Simulation summary

formula & symmetry & case & theory & remark & result \\
\hline
antiperovskite Sc$_{3}$InC & - & r2SCAN-relaxed structure & GGA-PBEsol & its Fermi surface is small, so slight doping could change this greatly & specific Sharvin conductance, (001) plane 0.0319 ×10¹⁵ S/m²; specific Sharvin conductance, (110) plane 0.0288 ×10¹⁵ S/m²; specific Sharvin conductance, (111) plane 0.0295 ×10¹⁵ S/m² \\
Al$_{2}$Ti & Cmmm & with lattice parameters ordered a < b & r²SCAN & not checked against measurements & specific Sharvin conductance, (001) plane 0.328 ×10¹⁵ S/m²; specific Sharvin conductance, (100) plane 0.474 ×10¹⁵ S/m²; specific Sharvin conductance, (010) plane 0.402 ×10¹⁵ S/m²; specific Sharvin conductance, (110) plane 0.460 ×10¹⁵ S/m²; specific Sharvin conductance, (101) plane 0.423 ×10¹⁵ S/m²; specific Sharvin conductance, (011) plane 0.336 ×10¹⁵ S/m² \\
V$_{3}$B$_{4}$ & Immm & - & GGA-PBEsol & not checked against measurements & specific Sharvin conductance, (111) plane 0.833 ×10¹⁵ S/m²; average Sharvin conductance per unit area over all plane orientations 0.832 ×10¹⁵ S/m² \\
LaRhIn & P$\bar{6}$2m & r2SCAN-relaxed structure & HSE & - & specific Sharvin conductance, (0001) plane 0.506 ×10¹⁵ S/m²; specific Sharvin conductance, (10$\bar{1}$0) plane 0.334 ×10¹⁵ S/m²; specific Sharvin conductance, (11$\bar{2}$0) plane 0.337 ×10¹⁵ S/m²; specific Sharvin conductance, (10$\bar{1}$1) plane 0.493 ×10¹⁵ S/m² \\
NaBa$_{2}$O & Cmme & r2SCAN cell and atomic positions, with b > c > a & LAK & without dispersion, so weakly bound layers or chains may lie too far apart & specific Sharvin conductance, (111) plane 0.189 ×10¹⁵ S/m² \\
YNi$_{4}$Si & Cmmm & with lattice parameters ordered a < b & r2SCAN with spin–orbit coupling & not checked against measurements & specific Sharvin conductance, (001) plane 0.678 ×10¹⁵ S/m²; specific Sharvin conductance, (100) plane 0.578 ×10¹⁵ S/m²; specific Sharvin conductance, (010) plane 0.727 ×10¹⁵ S/m²; specific Sharvin conductance, (110) plane 0.609 ×10¹⁵ S/m²; specific Sharvin conductance, (101) plane 0.643 ×10¹⁵ S/m²; specific Sharvin conductance, (011) plane 0.715 ×10¹⁵ S/m² \\
SrAlSi & P$\bar{6}$m2 & r2SCAN-relaxed structure & LAK & - & specific Sharvin conductance, (0001) plane 0.276 ×10¹⁵ S/m²; specific Sharvin conductance, (10$\bar{1}$0) plane 0.399 ×10¹⁵ S/m²; specific Sharvin conductance, (11$\bar{2}$0) plane 0.395 ×10¹⁵ S/m²; specific Sharvin conductance, (10$\bar{1}$1) plane 0.365 ×10¹⁵ S/m² \\
Nb6Zn7 & R-3m & r2SCAN structure & r2SCAN with spin–orbit coupling & - & specific Sharvin conductance, (0001) plane 0.261 ×10¹⁵ S/m²; specific Sharvin conductance, (10$\bar{1}$0) plane 0.209 ×10¹⁵ S/m²; specific Sharvin conductance, (11$\bar{2}$0) plane 0.207 ×10¹⁵ S/m²; specific Sharvin conductance, (10$\bar{1}$1) plane 0.214 ×10¹⁵ S/m² \\
LaCuGe$_{2}$ & Cmcm & at the r2SCAN equilibrium geometry, lattice constants ordered c < a < b & r²SCAN & - & specific Sharvin conductance, (111) plane 0.306 ×10¹⁵ S/m² \\
D024 HfPt3 & P63/mmc & r2SCAN structure & GGA-PBEsol & - & specific Sharvin conductance, (0001) plane 0.130 ×10¹⁵ S/m²; specific Sharvin conductance, (10$\bar{1}$0) plane 0.0798 ×10¹⁵ S/m²; specific Sharvin conductance, (11$\bar{2}$0) plane 0.0801 ×10¹⁵ S/m²; specific Sharvin conductance, (10$\bar{1}$1) plane 0.0939 ×10¹⁵ S/m² \\
Li$_{4}$Ba$_{3}$Bi$_{4}$ & Immm & crystal structure from r²SCAN, cell edges a, b, c in order of increasing length & GGA-PBEsol & without dispersion, so weakly bound layers or chains may lie too far apart & specific Sharvin conductance, (001) plane 0.0392 ×10¹⁵ S/m²; specific Sharvin conductance, (100) plane 0.0915 ×10¹⁵ S/m²; specific Sharvin conductance, (010) plane 0.127 ×10¹⁵ S/m²; specific Sharvin conductance, (110) plane 0.111 ×10¹⁵ S/m²; specific Sharvin conductance, (101) plane 0.0897 ×10¹⁵ S/m²; specific Sharvin conductance, (011) plane 0.120 ×10¹⁵ S/m² \\
MoAl5 & P6322 & r2SCAN structure & GGA-PBEsol & - & specific Sharvin conductance, (0001) plane 0.275 ×10¹⁵ S/m²; specific Sharvin conductance, (10$\bar{1}$0) plane 0.309 ×10¹⁵ S/m²; specific Sharvin conductance, (11$\bar{2}$0) plane 0.314 ×10¹⁵ S/m²; specific Sharvin conductance, (10$\bar{1}$1) plane 0.296 ×10¹⁵ S/m² \\
CsCl-type ScAg & - & - & RPBE & not checked against measurements & specific Sharvin conductance, (001) plane 0.635 ×10¹⁵ S/m²; specific Sharvin conductance, (110) plane 0.703 ×10¹⁵ S/m²; specific Sharvin conductance, (111) plane 0.732 ×10¹⁵ S/m²; average Sharvin conductance per unit area over all plane orientations 0.698 ×10¹⁵ S/m² \\
LaNi$_{2}$In & Pmma & crystal structure from r2SCAN, cell edges b, a, c in order of increasing length & LAK & - & specific Sharvin conductance, (111) plane 0.446 ×10¹⁵ S/m² \\
Ba$_{2}$Cd$_{3}$Bi$_{4}$ & Cmce & r2SCAN cell and atomic positions, with b > c > a & r2SCAN with spin–orbit coupling & without dispersion, so weakly bound layers or chains may lie too far apart & specific Sharvin conductance, (001) plane 0.0766 ×10¹⁵ S/m²; specific Sharvin conductance, (100) plane 0.261 ×10¹⁵ S/m²; specific Sharvin conductance, (010) plane 0.0599 ×10¹⁵ S/m²; specific Sharvin conductance, (110) plane 0.245 ×10¹⁵ S/m²; specific Sharvin conductance, (101) plane 0.221 ×10¹⁵ S/m²; specific Sharvin conductance, (011) plane 0.0743 ×10¹⁵ S/m² \\
Zr3Cu2Zn & Fd-3m & r2SCAN structure & GGA-PBEsol & - & specific Sharvin conductance, (001) plane 0.409 ×10¹⁵ S/m²; specific Sharvin conductance, (110) plane 0.410 ×10¹⁵ S/m²; specific Sharvin conductance, (111) plane 0.412 ×10¹⁵ S/m² \\